Calculated properties

RPBE//r2SCAN+rVV10 predicts that the reaction O-Cu(dmap)* + HCOOH → O-Cu(O2CH)* + Hdmap (co-reactant's ligand exchange; following O-H* + Cu(dmap)2 → O-Cu(dmap)* + Hdmap; the grafted Cu is bonded to one O and one OH of the surface; dmap = 1-dimethylamino-2-propoxo) on α-cristobalite SiO2(101) with 4.9 Q3 silanols (single Si-OH) per nm² (A = 1.63 nm² per surface cell) (remark: r2SCAN+rVV10 missed its lab check on barriers; a barrierless path may exist; the reference surface relaxed to a lower form) has a barrier height referenced to the adsorbed state of 0.16 eV and a transition state energy with respect to the isolated reactants of -0.19 eV.
r2SCAN+rVV10 predicts that the reaction PH2C(CH3)3(g) → PHC(CH3)3* + H* (dissociative adsorption; PHC(CH3)3 goes to the In atom and H to the P atom) at two top atoms that face each other across a trough (bare In and bare P) on clean InP(110) (1.47 nm² cell) (remark: this method missed its lab check on barriers) has an E_act (adsorbed reactants → TS) of 0.67 eV, an ETS relative to the separated reactants of -0.50 eV and an Ea (reverse) of 0.11 eV.
r2SCAN+rVV10 predicts that the ligand transfer F* + Ga(CH3)3 → CH3* + GaF(CH3)2, which hands CH3 to a top Mg atom (originally bonded to 5 F) on (110) facet of MgF2 (surface area of 1.58 nm² per cell) (remark: this method missed its lab check on barriers; a lower path may exist; no saddle was found; the ligand ends on another atom) has an E(TS) − E(adsorbed state) of 2.70 eV.
RPBE//r2SCAN+rVV10 gives the ligand transfer O* + SOF2 → O-SOF* + F*, which hands F to a top Zn atom (originally bonded to 3 O) on bare wurtzite ZnO(10-10) (1.34 nm² cell) (remark: not checked against measurements) an E(TS) − E(adsorbed state) of 0.55 eV, a TS energy relative to separated reactants of 0.41 eV and an Eb,rev of 1.65 eV.
RPBE//r2SCAN+rVV10 gives the etch step *TaBr + *Br → TaBr2(g) (the Ta is an adatom, and takes Br from the terrace) on Ta(110) with a terrace Br coverage of 0.8 nm⁻² (surface area of 1.23 nm² per cell) (remark: not checked against measurements; its electronic state is in doubt) a forward activation energy of 0.54 eV and a reverse activation barrier relative to the adsorbed products of 0.27 eV.
r2SCAN+rVV10 gives the reaction GaCl(g) + H* → GaHCl* (insertion in a surface bond) at a surface In atom on hydrogen-covered InN(0001) (three out of four top-layer atoms carry H, 1.30 nm² simulation cell) (remark: not checked against measurements) a barrier height referenced to the adsorbed state of 1.20 eV, a transition state energy with respect to the isolated reactants of -0.63 eV and an energy barrier of the reverse step of 1.42 eV.
r2SCAN+rVV10 gives the reaction N2H4 → NHNH2* + H* (dissociative adsorption) on bare Ni(111) facet (A = 0.83 nm² per surface cell) (remark: this method missed its lab check on barriers) a barrier height referenced to the adsorbed state of 0.94 eV, a transition state energy with respect to the isolated reactants of -0.51 eV and an energy barrier of the reverse step of 1.49 eV.
RPBE//r2SCAN+rVV10 predicts that the reaction O-H* + O-Sn(NMe2)3* → (O)2Sn(NMe2)2* + HNMe2 (later ligand exchange; following O-H* + Sn(NMe2)4 → O-Sn(NMe2)3* + HNMe2; the grafted Sn is bonded to two O and one OH of the surface) on (001) surface of monoclinic HfO2, hydroxylated with 7.6 bridging OH per nm² (in-plane supercell area of 1.06 nm²) (remark: r2SCAN+rVV10 missed its lab check on barriers) has a reaction barrier of 0.32 eV, an activation barrier for the reverse reaction, starting from the adsorbed products of 1.02 eV and an effective activation barrier E_eff (maximum height of any state above any preceding state, desorption included) of 0.32 eV.
r2SCAN+rVV10 gives the reaction N-H* + InCp → N-In* + CpH (first ligand exchange) on β-Si3N4(0001) with respective NH2 and NH surface densities of 6.0 and 6.0 nm⁻² (in-plane supercell area of 1.50 nm²) (remark: this method missed its lab check on barriers) an E_act (adsorbed reactants → TS) of 1.15 eV, an ETS relative to the separated reactants of 0.71 eV, an activation barrier for the reverse reaction, starting from the adsorbed products of 0.25 eV and an effective activation barrier E_eff (maximum height of any state above any preceding state, desorption included) of 1.37 eV.
ωB97M-V//r2SCAN+rVV10 predicts that the etch step (*Ge)2(*GeH)Ge(SH) + HF(g) + H2O(g) → (*Ge)2GeF(SH) + *GeH2 + H2O(g) (HF breaking the Ge-Ge dimer bond, with H2O as the proton's relay) on germanium (100)-(2×1) whose dimers each hold one SH and one hydrogen, with all SH on the same side of the row (the site Ge atom begins bonded to S at 2.26 Å and to Ge at 2.45, 2.46, 2.50 Å, 1.28 nm² lateral cell) (remark: r2SCAN+rVV10 missed its lab check on barriers) has an E(TS) − E(adsorbed state) of 1.75 eV, a TS energy relative to separated reactants of 0.69 eV and a reverse activation barrier relative to the adsorbed products of 1.52 eV.
rev-vdW-DF2//r2SCAN+rVV10 predicts that the etch step SOCl2(g) → Cl (on 2 In) + SOCl (on 1 In and 1 O), with the surface's In-O parted (SOCl2 breaking its S-Cl bond) on bare (111) surface of cubic bixbyite In2O3 (simulation cell of 1.78 nm²) (remark: not checked against measurements) has an E_act (adsorbed reactants → TS) of 0.15 eV, a barrier height relative to the separated reactants of -0.74 eV and an Ea (reverse) of 1.71 eV.
ωB97M-V//r2SCAN+rVV10 predicts that the reaction B(CH3)3(g) → B(CH3)2* + CH3* (dissociative adsorption) at two neighbouring top atoms (bare C and bare C) on diamond (111) (H-terminated apart from the reacting site) (A = 0.88 nm² per surface cell) (remark: r2SCAN+rVV10 missed its lab check on barriers; a spin crossing wasn't calculated) has a barrier height referenced to the adsorbed state of 0.28 eV, an energy barrier of the reverse step of 2.59 eV and an overall barrier height, largest energy difference between any state and a later, higher one of 0.28 eV.
r2SCAN+rVV10 gives the etch step (*Si)GeCl3 + *Ge-Cl → *Si + *Ge + GeCl4(g) (GeCl4 leaving, with a neighbour's Cl; once the site has reacted with 2 Cl2) on Si0.5Ge0.5(100)-(2×1), with one Cl on each dimer atom (at the Ge that starts bonded to Cl at 2.18, Cl at 2.18, Cl at 2.19, Cl at 2.78 and Si at 2.53 Å, whose 2.53 Å bond breaks, 1.22 nm² cell) (remark: this method missed its lab check on barriers; a higher saddle may lie on the way; includes the strain of a crowded layer; one random arrangement of the alloy; the saddle covers only a later part of the step) a ΔE‡ relative to the initial state of the path of 0.23 eV and a ΔE_overall (maximum of later-state minus earlier-state energy, incl. desorption) of 0.26 eV.
HSE06-D3(BJ)//r2SCAN+rVV10 predicts that the etch step CH3Cl(g) → CH3 (on 1 O) + Cl (on 1 Al), with the surface's O-Al and O-Al formed, and O-Al parted (CH3Cl breaking its C-Cl bond) on clean amorphous Al2O3 surface (simulation cell of 1.11 nm²) (remark: not checked against measurements; one patch of a glass that a learned potential made) has an E_act (adsorbed reactants → TS) of 1.19 eV, a barrier height relative to the separated reactants of 0.36 eV and an Ea (reverse) of 1.99 eV.
r2SCAN+rVV10 predicts that the etch step F2(g) → F (on a further Br) + F (on the site's neighbour Br), with the surface's Si-Br parted (the first reaction of F2 near the Si-Si back bond of (*Si)2SiBr2; once the site has reacted with 1 Br2) on Si(100)-(2×1), with one Br on each dimer atom (1.18 nm² cell) (remark: this method missed its lab check on barriers; another bond may react more easily; includes the strain of a crowded layer; no saddle was found; one ligand starts as a bridge to another atom; the barrier from the intact adsorbed state is unknown) has a ΔE‡ relative to the initial state of the path of 0.00 eV.
r2SCAN+rVV10 gives the reaction Zr-O + NH3 → Zr-NH2 + H-O of one molecule with one Zr-O bond in Zr2Al2O7 in the amorphous state (one typical reaction site, bond length 2.02 Å, first shell of the attacked Zr: 7 O, of the leaving O: 1 Al and 2 Zr at 106° and 121° to the bond) (remark: barely checked against measurements; a learned potential made the glass; other bonds change too; probably about 0.2 eV too low, to judge by coupled cluster on molecules; the search is unsure in glasses with a metal; includes the molecule's move from another atom, where it may react more easily; the attacked bond doesn't fully break) an Ea (from the molecule's lowest state next to the bond) of 0.42 eV.